Q: What does PET-MAD-S 1.6 (machine-learned potential) give for In$_2$Ag$_2$Au$_3$(001) (space group P$\bar{1}$, no. 2) (13.2 Å thick)?
A: The surface energy σ is 0.8 J m-2.

Task: estimate the DFT (PBEsol) result for the neutral Mg$_{\mathrm{In}}$ defect in In$_2$Mg$_7$ (space group P$\bar{3}$1m, no. 162) (supercell size: 27 atoms, chemical potential limit: In-rich).
Answer: ΔE$_f$ 0.2 eV